Simulation summary

Compound, Space group, System, Functional, Average volume per atom [Å3/atom]
Bi₂O₂Te, #139, "ε_[001] = +1%, uniaxial", HSE06, 20